crystal	symmetry	functional	remark	alloy formation enthalpy from the Cm parent compounds In3P2As and In3P2Sb [meV/atom]
In6P4SbAs	Cm	rVV10	doubtful: it includes the strain energy of another functional's geometry	2.315